1. nitrogen incorporated in place of oxygen in an amorphous In-Ga-O network (In-to-Ga ratio of 2 to 1), on a threefold O site with Ga (1.85, 1.87 Å) and In (2.30 Å) neighbors in the defect-free host, Fermi energy at the conduction band edge, with respect to ½N2 and ½O2: HISS (remark: a learned potential made the glass; not checked against measurements, and a related check on crystals missed; one site in one model; may include the glass's own relaxation) formation energy (charge +1) 5.89 eV, formation energy (charge -1) 3.95 eV
2. CH2OH adsorbed on Ru(0001) precovered with 1.9 (EtCp) per nm², 1.59 nm² cell: rev-vdW-DF2 (remark: this method missed its lab check on clean surfaces) formation energy (against CH4(g), H2O(g) and H2(g)) 0.92 eV
3. SiH3SiHSiH3 adsorbed on the Si-terminated (111) face of C54-type TiSi2 after preadsorption of 8.8 Br atoms per nm², slab cell with a surface area of 1.36 nm²: optB88-vdW//rev-vdW-DF2 (remark: the same calculation in rev-vdW-DF2 missed its lab check on clean surfaces; the surface itself rearranges; the layer rearranges into a higher form than its reference, and a lower one may exist; the layer has a lower arrangement that the search missed; the search may have missed a lower arrangement of the layer; may include a further rebuilding of the surface; the layer is metastable) formation energy (against SiH4(g) and H2(g)) -0.04 eV, change in adsorption energy from the clean surface (positive if weaker) 0.66 eV
4. V_O filled by one H in low-density amorphous InGaZnO4 (mass density 5.24 g/cm³), mean across 5 sites, each next to 2 Ga and 1 Zn, Fermi level at the bottom of the conduction band, with respect to ½O2 and ½H2: DFT-HSE06 (remark: a learned potential made the glass; not checked against measurements) formation energy (charge +1) 3.34 eV
5. NH2(ads) on Mo(110) precovered with cyclopentadienyl (Cp) groups at 2.3 per nm², slab cell with a surface area of 1.75 nm²: r²SCAN+rVV10//rev-vdW-DF2 (remark: the same calculation in rev-vdW-DF2 missed its lab check on clean surfaces) formation energy (against NH3(g) and H2(g)) -1.17 eV
6. CH3C(CH)NC(CH3)N(ads) on NiAl(110) with Al/Ni termination: optB88-vdW//rev-vdW-DF2 (remark: the same calculation in rev-vdW-DF2 missed its lab check) formation energy (against CH4(g), NH3(g) and H2(g)) 4.94 eV
7. O_i in a-In-Ga-Zn-O (In:Ga:Zn = 1:4:1), peroxide when q = 0, with d(O–In) = 2.19, 2.19 Å for one O, d(O–Ga) = 1.87 Å and d(O–In) = 2.27 Å for the other, εF at the CBM, O-rich limit (½O2 reference): DFT-r2SCAN (remark: a learned potential made the glass; not checked against measurements, and a related check on crystals missed; one site in one model) formation energy (charge 0) 0.31 eV
8. an O vacancy near the interface of monoclinic HfO2(001) on amorphous SiO2, 0.6 Å into the amorphous SiO2 from interface 2, at a site bonded to 1 Hf + 1 Si, Fermi level at the VBM of monoclinic HfO2, against O2 molecules: HISS (remark: one site in one model; not converged with the cell's size; not checked against measurements) formation energy (charge +2) -2.52 eV
9. MoCl on Si-terminated tetragonal MoSi2(112) at an initial Si adatom coverage of 7.3 × 10¹⁴ cm⁻², slab cell with a surface area of 1.24 nm²: RPBE//rev-vdW-DF2 (remark: the same calculation in rev-vdW-DF2 missed its lab check on clean surfaces; the surface itself rearranges; the layer rearranges into a higher form than its reference, and a lower one may exist; the search may have missed a lower arrangement of the layer) formation energy (against Mo(s), HCl(g) and H2(g)) -1.12 eV, change in adsorption energy from the clean surface (positive if weaker) 0.27 eV
10. cyclo[C(CH2CH3)(O)CCCHCH](ads) on Rh(211): rev-vdW-DF2 (remark: this method missed its lab check) formation energy (against CH4(g), H2O(g) and H2(g)) 6.60 eV
11. interstitial O2 molecule in amorphous In-Ga-Zn oxide (In:Ga:Zn = 1:3:2), EF = E_CBM, with respect to O2(g), site bordering a void, geometry at charge 0: spin-triplet O2, both O atoms without metal bonds: HISS (remark: a learned potential made the glass; not checked against measurements, and a related check on crystals missed; without dispersion; one site in one model) formation energy (charge 0) 0.81 eV, formation energy (charge -1) -0.21 eV, formation energy (charge -2) -1.40 eV
12. CH2C adsorbed on the NiSi (010) facet terminated by nickel and silicon (b axis shortest, c axis longest): r²SCAN+rVV10//rev-vdW-DF2 (remark: the same calculation in rev-vdW-DF2 missed its lab check) formation energy (against CH4(g) and H2(g)) 1.81 eV
13. Al(acac)I adsorbed on Al/Co-terminated CoAl(110), acac: acetylacetonate: r²SCAN+rVV10//rev-vdW-DF2 (remark: the same calculation in rev-vdW-DF2 missed its lab check; a pose with a barely broken bond is lower; some starts fell apart, so it may be short-lived; the slab's lower magnetic state isn't used) formation energy (against Al(s), CH4(g), H2O(g), HI(g) and H2(g)) 0.59 eV
14. PH(ads) on Pt(111): r²SCAN+rVV10//rev-vdW-DF2 (remark: the same calculation in rev-vdW-DF2 missed its lab check) formation energy (against PH3(g) and H2(g)) -2.73 eV
15. F_i in a-In-Ga-Zn-O (In:Ga:Zn = 4:2:3), fluoride site in the -1 state, F bound to 2 In (2.09, 2.09 Å), EF at the CB edge, ref. ½F2: DD-PBE0 (remark: a learned potential made the glass; not checked against measurements; one site in one model; includes a lasting rearrangement of the glass) formation energy (charge -1) -4.40 eV
16. O vacancy near the SiO2/4H-SiC(1-100) interface, 1.2 Å into the amorphous SiO2 from interface 2, at a site bonded to 2 Si, Fermi level at the VBM of 4H-SiC, against O2 molecules: HISS (remark: one site in one model; not checked against measurements) formation energy (charge +2) 5.34 eV, formation energy (charge +1) 5.84 eV, formation energy (charge 0) 6.17 eV